{"formula": "hexagonal C2GaW3", "sg": "P63/mmc", "case": "-2.4% biaxial strain in the (0001) plane", "xc": "HSEsol", "calculated band gap [eV]": 0.00}
{"formula": "Ca2AuO2Cl", "sg": "R-3m", "case": "+1% biaxial strain in the (0001) plane", "xc": "MS0", "energy relative to the unstrained cell [meV/atom]": 1.334, "mean in-plane stress, positive in tension [GPa]": 1.228}
{"formula": "tetragonal AgPd2Zn", "sg": "P4/mmm", "case": "started as P4/mmm", "xc": "HSE", "transverse speed of sound in a polycrystal [km/s]": 2.057, "elastic Debye temperature [K]": 277.6}
{"formula": "EuNiGa6", "sg": "P4/mmm", "xc": "MACE-MPA-0 (machine-learned potential)", "energy of formation [eV per atom]": -0.42}
{"formula": "monoclinic AgO3Ta", "sg": "C2/m", "case": "at 6 GPa", "lab value": "AgO3Ta (perovskite type) at ambient pressure: density = 9.244 g/cm³ (X-ray cell volume)", "xc": "r²SCAN", "lattice constant a [Å]": 10.07, "lattice constant b [Å]": 3.787, "lattice constant c [Å]": 6.775, "density [g/cm³]": 8.879, "mean distance to the nearest neighbour [Å]": 1.969, "shortest distance from Ta to its first shell of neighbours [Å]": 1.826}
{"formula": "chalcopyrite BCuSe2", "case": "+1% biaxial strain in the (100) plane", "xc": "DFT-LDA", "calculated band gap [eV]": 1.42}
{"formula": "Hf3ZrIn2C2", "sg": "P-3m1", "xc": "GGA-PBEsol", "density of states within about 0.4 eV of the Fermi level [states/eV per atom]": 0.303}
{"formula": "tetragonal Co3Ni", "sg": "I4/mmm", "xc": "GGA-PBEsol", "net moment [μB per atom]": 1.40}